AlHF* → AlF* + H* on the Al-terminated D0₂₃ ZrAl$_3$(110) surface by r2SCAN+rVV10//rev-vdW-DF2 (remark: the same calculation in rev-vdW-DF2 missed its lab check) → activation barrier relative to the adsorbed reactant 0.40 eV
wurtzite ZnO (P63mc), Bi on Zn's site, net spin 0 μB at charge +3 and 1 μB at charge +2 by HSE06 (remark: one vibration describes it poorly; such values missed their lab check) → mean number of phonons emitted (Huang–Rhys factor) on relaxing in charge state +3 from the charge +2 geometry 32, 1D effective phonon energy ħΩ, charge +3, +3/+2 CCD 28 meV, mean number of phonons emitted (Huang–Rhys factor) on relaxing in charge state +2 from the charge +3 geometry 35, 1D effective phonon energy ħΩ, charge +2, +3/+2 CCD 28 meV, luminescence band width at 0 K for capture of an electron by the defect with charge +3 0.36 eV
oxygen vacancy (V_O) close to the interface of arsenic-terminated In$_{0.5}$Ga$_{0.5}$As(001) with Al$_2$O$_3$, 3.6 Å into the amorphous Al2O3 from interface 2, the lower As-terminated (001) face of In0.5Ga0.5As against Al2O3, at a site bonded to 3 Al, Fermi level at the VBM of In0.5Ga0.5As, against O2 molecules by r2SCAN (remark: one site in one model; includes a wider rearrangement of the stack; a lower structure may be missing; not checked against measurements) → formation energy of the +2 charge state 5.25 eV
amorphous In-Ga-Zn oxide (In:Ga:Zn = 2:3:1), O atom (bonded to 1 In, 2 Ga and 1 Zn at 1.95 to 2.28 Å), defect-free, quenched sample 4 by r2SCAN with semicore states (remark: such values missed their lab check; a learned potential made the glass) → ¹⁷O quadrupole coupling C_Q (eQV_zz/h) -1.80 MHz
In-Ga-Zn oxide (amorphous, 1:1:4 metal atomic ratio), O atom (bonded to 1 Ga and 2 Zn; 2.66 Å from the defect) at an O vacancy holding two H (charge +2; as one H on metal and a hydroxyl; the missing O was bonded to 2 In and 2 Zn; nearest metals In at 1.9 Å, Zn at 2.1 Å, Zn at 2.2 Å, Ga at 3.1 Å and In at 3.2 Å) by LAK on r2SCAN geometries (remark: such values missed their lab check; a learned potential made the glass) → ¹⁷O quadrupole coupling C_Q (eQV_zz/h) 4.23 MHz
diamond-cubic Ge, O$_{i}$-Ga$_{Ge}$ pair, at the measured lattice, charge -1, C1 but nearly Cs symmetry, local vibrational mode: the 2nd highest of 2 by HSE06 → harmonic frequency calculated in the 64-atom host supercell with one k-point 449 1/cm
bare TiN(100), surface N atom (bonded to 5 Ti, and to W of the adsorbate; level with the adsorbate-free surface's top heavy atom) beside reacted WCl6 (split into Cl4W (on N and Ti) and 2 × Cl (on Ti)), coverage 0.86 per nm² by r2SCAN+rVV10 (remark: other products may be lower) → shortest N–Ti bond 1.99 Å, longest N–Ti bond length 2.20 Å, N–W bond length to the adsorbate 1.99 Å
bare α-Al2O3(0001), surface Al atom (bonded to 3 O, and to F of the adsorbate; 0.3 Å above the adsorbate-free surface's top heavy atom; Al-O 1.71 to 1.74 Å, Al-adsorbate F 1.78 Å) beside intact adsorbed SF4, coverage 0.73 per nm² by HSE06 ΔSCF on r2SCAN+rVV10 geometries (remark: its lab check passed, but had no case like this; partly dissociated, with a bond stretched by over 18%; its calibration, in a metal, may not carry over; at best metastable, as a reacted form is lower) → Al 2p3/2 binding energy (referenced to the vacuum level of the adsorbate-free surface, calibrated to one measured line) 78.59 eV
wurtzite GaN, Fe$_{Ga}$-Be$_{Ga}$ pair, charge -1, spin 5/2, about C1 symmetry, nucleus: Be with 4 N at 1.82 to 1.84 Å, part of the defect, 3.13 Å from the atom with the most spin by PBEsol on HSE06 geometries → isotropic hyperfine coupling constant for ⁹Be -0.57 MHz, ⁹Be anisotropic hyperfine parameter b (A∥ = a + 2b) -0.35 MHz, ⁹Be nuclear quadrupolar coupling constant C$_Q$ -0.06 MHz, spin-up minus spin-down electron count in the atom's Voronoi cell 0.016 electrons
W/o-ZrO$_2$/W stack in short circuit ((001)-oriented Pca2_1 film, (110)-oriented metal), 8 cation planes thick, bcc W strained to fit the film, abrupt single-domain model, polarization counted from cubic fluorite, with 1/2 O added and 1/2 H added for each outermost cation at its top interface, polarized toward the top interface, at the interface that the polarization points away from by r2SCAN+rVV10 (remark: not checked against measurements) → interlayer spacing between the last cation layer of the film and the first electrode layer 2.77 Å, rumpling of the electrode's first atomic plane 0.25 Å, electrode Bader charge (half nearest the interface) 3.05 e/nm², average Bader charge of the film's outermost O atoms -1.26 e, largest outward offset of the film's O from its terminal cation layer 1.38 Å
α-cristobalite SiO2(101) with 4.9 single silanols per nm², C atom (in C13H17O4Zr; bonded to H, 2 C and Zr; C-C 1.49 to 1.53 Å, C-Zr 2.30 Å) of the adsorbed product of the step O-Zr(MeCp)2(OMe)* + O3 → O-Zr(MeCp)(OMe)(MeCpO3)* (earlier: Zr(MeCp)2Me(OMe) binds at O-H and loses Me as CH4), coverage 0.61 per nm² by HSE06 ΔSCF on r2SCAN+rVV10 geometries (remark: its lab check passed, but had no case like this; the product may have lower forms) → C 1s binding energy (referenced to the vacuum level of the adsorbate-free surface, calibrated to one measured line) 289.71 eV
a 5-atom Ta cluster on Si(111), with one CH3 on each top Si atom, lowest form found, unreacted with the surface by r2SCAN+rVV10 (remark: this method missed its lab check; includes a change of depth between the clusters; rests on an intact structure that is metastable against reacting with the surface) → reaction energy for dissociation into adsorbed fragments of 3 and 2 atoms 7.32 eV